DFT results

| formula | case | functional | remark | result |
|---|---|---|---|---|
| an O vacancy near the interface of Al2SiO5 on GaN(0001) | 1.5 Å into the amorphous Al2SiO5 from interface 2, the N face, (000-1), of GaN against Al2SiO5, at a site bonded to 2 Al + 1 Si, Fermi level at the VBM of GaN, against O2 molecules | HISS | one site in one model; the defect moves or rebonds away from this site; its rebonding leaves an atom further out short of a bond; a lower structure may be missing; not checked against measurements | defect formation energy E$_{f}$ for q = +2 -1.39 eV |
| adsorbed COOH on Ir(211) (cyclopentadienyl precoverage 1.6 nm⁻²) | surface cell area 1.82 nm² | r2SCAN+rVV10//rev-vdW-DF2 | the same calculation in rev-vdW-DF2 missed its lab check on clean surfaces | formation energy (gas-phase references: H$_{2}$O, CH$_{4}$, H$_{2}$) 0.59 eV |
| Sn_Si near the interface of SiO$_{2}$ with the polar (0001) and (000-1) faces of 4H-SiC | 1.2 Å into the amorphous SiO2 from interface 2, the C face, (000-1), of 4H-SiC against SiO2, at a site bonded to 1 C + 3 O, Fermi level at the VBM of 4H-SiC, against grey Sn and Si | HSE06 | one site in one model; a hybrid's energy for a metal is a doubtful reference; not checked against measurements | defect formation energy E$_{f}$ for q = 0 5.38 eV |
| Cu(C$_{2}$H$_{5}$)* on Al/Cu-terminated η2-CuAl(001), Miller indices in the b < c < a setting | - | r2SCAN+rVV10//rev-vdW-DF2 | the same calculation in rev-vdW-DF2 missed its lab check | ΔE$_{f}$ (vs. Cu(s), CH$_{4}$(g), H$_{2}$(g)) 1.32 eV |
| Al-terminated Ni$_{2}$Al$_{3}$(10$\bar{1}$1) slab with adsorbed cyclo[C(CHC)CCHCHCH] | - | RPBE//rev-vdW-DF2 | the same calculation in rev-vdW-DF2 missed its lab check | ΔE$_{form}$ (ref. CH$_{4}$(g) and H$_{2}$(g)) 9.26 eV |
| vacant N site near the boundary between Si$_{3}$N$_{4}$ and GaN(1$\bar{1}$00) | 1.6 Å into the GaN from interface 2, at a site bonded to 4 Ga, Fermi level at the VBM of GaN, against N2 molecules | HSE06 | one site in one model; not converged with the cell's size; not checked against measurements | defect formation energy E$_{f}$ for q = +3 -0.80 eV |
| Ti(cyclo[CCHCHCHCH])(CH3)2Cp adsorbed on Si/Ti-terminated C54-TiSi2(131) (axes a < b < c) | - | optB88-vdW//rev-vdW-DF2 | the same calculation in rev-vdW-DF2 missed its lab check; an adsorbate's ring lies on the surface, and has nearly left its metal | ΔE$_{f}$ (vs. Ti(s), CH$_{4}$(g), H$_{2}$(g)) 9.54 eV |
| CH$_{2}$CCH/RhAl(110) adsorption system (Al/Rh-terminated, 5.9 Al(CH$_{3}$)/nm² preadsorbed) | surface cell area 1.01 nm² | optB88-vdW//rev-vdW-DF2 | the same calculation in rev-vdW-DF2 missed its lab check on clean surfaces; an adsorbed state may be short-lived | ΔE$_{form}$ (ref. CH$_{4}$(g) and H$_{2}$(g)) 5.16 eV; ΔΔE_ads vs. clean surface (positive = weaker binding) 1.79 eV |
| Cu(vtms) adsorbed on Al/Cu-terminated θ-CuAl2(101) | vtms: vinyltrimethylsilane, SiC5H12 | RPBE//rev-vdW-DF2 | the same calculation in rev-vdW-DF2 missed its lab check | E$_{form}$ using solid Cu and CH$_{4}$, SiH$_{4}$ and H$_{2}$ gases as references 3.72 eV |
| SiH$_{2}$CH$_{3}$ adsorbate on Si-terminated NiSi$_{2}$(111) bearing 9.5 Cl atoms nm⁻² | surface cell area 1.15 nm² | r2SCAN+rVV10//rev-vdW-DF2 | the same calculation in rev-vdW-DF2 missed its lab check on clean surfaces; the surface itself rearranges; the layer rearranges into a higher form than its reference, and a lower one may exist | formation energy (gas-phase references: CH$_{4}$, SiH$_{4}$, H$_{2}$) 0.80 eV; ΔΔE_ads vs. clean surface (positive = weaker binding) 1.38 eV |
| Al vacancy near the interface of Al$_{0.25}$Ga$_{0.75}$N strained in-plane to the GaN(0001) lattice | 1.0 Å into the Al0.25Ga0.75N from interface 2, the N face, (000-1), of GaN against Al0.25Ga0.75N, at a site bonded to 4 N, Fermi level at the VBM of GaN, against fcc Al | r2SCAN | one site in one model; the defect moves or rebonds away from this site; not checked against measurements | defect formation energy E$_{f}$ for q = +4 9.52 eV; defect formation energy E$_{f}$ for q = +3 9.04 eV; defect formation energy E$_{f}$ for q = +2 9.41 eV |
| missing Si atom close to the Si$_{3}$N$_{4}$/Si(001) heterointerface | in Si, 2.5 Å from interface 1, site coordinated by 4 Si, E$_{F}$ at the Si VBM, chemical potential referenced to Si | HSE06 | one site in one model; includes a wider rearrangement of the stack; its rebonding leaves an atom further out short of a bond; not converged with the cell's size; not checked against measurements | defect formation energy E$_{f}$ for q = 0 3.06 eV; defect formation energy E$_{f}$ for q = -2 4.72 eV |
| SiH$_{2}$I/CoSi(100) adsorption system (Co/Si-terminated, 3.4 CO/nm² preadsorbed) | surface cell area 1.17 nm² | optB88-vdW//rev-vdW-DF2 | the same calculation in rev-vdW-DF2 missed its lab check on clean surfaces | formation energy (gas-phase references: SiH$_{4}$, HI, H$_{2}$) -2.65 eV; ΔΔE_ads vs. clean surface (positive = weaker binding) -0.11 eV |
| Al(iPr-amd)Cl adsorbed on Al-terminated NiAl(100) | iPr-amd: N,N'-diisopropylacetamidinate | RPBE//rev-vdW-DF2 | the same calculation in rev-vdW-DF2 missed its lab check | formation energy with Al(s), CH$_{4}$(g), NH$_{3}$(g), HCl(g) and H$_{2}$(g) as reference species 5.98 eV |
| hydrogen interstitial (H_i) in the vicinity of the monolayer MoS$_{2}$/a-HfO$_{2}$ interface | 0.4 Å into the monolayer MoS2 from interface 2, bonded to 1 O at charge +1, bonded to 1 Hf at charge -1, Fermi level at the VBM of monolayer MoS2, against H2 molecules | r2SCAN+rVV10 | one site in one model; not checked against measurements | defect formation energy E$_{f}$ for q = +1 -2.28 eV; defect formation energy E$_{f}$ for q = 0 1.47 eV; defect formation energy E$_{f}$ for q = -1 2.75 eV |
| an O vacancy near the interface of SiO2 on Si0.5Ge0.5(001) strained to Si | 5.6 Å into the amorphous SiO2 from interface 1, at a site bonded to 2 Si, Fermi level at the VBM of Si0.5Ge0.5, against O2 molecules | HSE06 | one site in one model; not checked against measurements | defect formation energy E$_{f}$ for q = 0 5.84 eV |
| Ga substituting for As near the pseudomorphic In$_{0.5}$Ga$_{0.5}$As/InP(001) interface | 3.8 Å into the In0.5Ga0.5As from interface 1, at a site bonded to 2 Ga + 2 In, Fermi level at the VBM of In0.5Ga0.5As, against α-Ga and grey As | HSE06 | one site in one model; a hybrid's energy for a metal is a doubtful reference; not checked against measurements | defect formation energy E$_{f}$ for q = +2 2.57 eV; defect formation energy E$_{f}$ for q = +1 2.29 eV; defect formation energy E$_{f}$ for q = 0 2.25 eV; defect formation energy E$_{f}$ for q = -1 2.69 eV; defect formation energy E$_{f}$ for q = -2 3.44 eV |
| atomic Si adsorbed on Ni-terminated δ-Ni2Si(100) (axes b < a < c) precovered with 15.3 Si per nm² | surface cell area 1.05 nm² | optB88-vdW//rev-vdW-DF2 | the same calculation in rev-vdW-DF2 missed its lab check on clean surfaces | ΔE$_{form}$ (ref. SiH$_{4}$(g) and H$_{2}$(g)) 0.25 eV |
| Si vacancy close to the Si(001)/SiO$_{2}$ interface in model no. 3 | in Si, 0.5 Å from interface 1, site coordinated by 4 Si, E$_{F}$ at the Si VBM, chemical potential referenced to Si | r2SCAN | one site in one model; includes a wider rearrangement of the stack; not checked against measurements | defect formation energy E$_{f}$ for q = 0 0.71 eV |
| near-interface O interstitial in the o-Hf$_{0.5}$Zr$_{0.5}$O$_{2}$(100)/a-SiO$_{2}$ stack | 0.1 Å into the orthorhombic Hf0.5Zr0.5O2 from interface 1, bonded to 2 Hf + 1 Zr at charge +1, bonded to 1 Hf + 1 Si + 1 Zr at charge -2, Fermi level at the VBM of orthorhombic Hf0.5Zr0.5O2, against O2 molecules | HISS | one site in one model; the defect moves or rebonds away from this site; not checked against measurements | defect formation energy E$_{f}$ for q = +1 -1.38 eV; defect formation energy E$_{f}$ for q = 0 0.97 eV; defect formation energy E$_{f}$ for q = -1 4.28 eV; defect formation energy E$_{f}$ for q = -2 6.44 eV |
| H_ad on the Si-terminated Mo$_{3}$Si(110) slab already carrying 6.7 I adatoms per nm² | surface cell area 1.35 nm² | rev-vdW-DF2 | this method missed its lab check on clean surfaces | formation energy with H$_{2}$(g) as the reference state -0.06 eV; ΔΔE_ads vs. clean surface (positive = weaker binding) 0.03 eV |
| F interstitial in amorphous In-Ga-Zn-O (In:Ga:Zn = 1:2:1) | site where it relaxes to a fluoride ion in the -1 charge state, F coordinated to Ga (1.87 Å) and In (2.18 Å), Fermi level at the CBM, relative to ½F$_{2}$ | HISS | a learned potential made the glass; not checked against measurements; one site in one model; may include the glass's own relaxation; includes a lasting rearrangement of the glass | E^f (q = -1) -4.55 eV |
| O interstitial near the amorphous HfO$_{2}$/amorphous InGa$_{3}$Zn$_{2}$O$_{8}$ interface | 0.1 Å into the amorphous HfO2 from interface 2, bonded to 1 In + 2 O at charge +2, bonded to 2 Ga + 1 In + 1 Zn at charge -2, Fermi level at the VBM of amorphous InGa3Zn2O8, against O2 molecules | HISS | one site in one model; the defect moves or rebonds away from this site; its depth differs with its charge; not checked against measurements | defect formation energy E$_{f}$ for q = +1 -1.14 eV |
| N(CH$_{3}$)$_{2}$-precovered Mo(110) (4.5 N(CH$_{3}$)$_{2}$ per nm²) with adsorbed C$_{2}$H$_{5}$ | surface cell area 1.12 nm² | optB88-vdW//rev-vdW-DF2 | the same calculation in rev-vdW-DF2 missed its lab check on clean surfaces; the layer rearranges into a higher form than its reference, and a lower one may exist | ΔE$_{form}$ (ref. CH$_{4}$(g) and H$_{2}$(g)) 1.12 eV; ΔΔE_ads vs. clean surface (positive = weaker binding) 0.63 eV |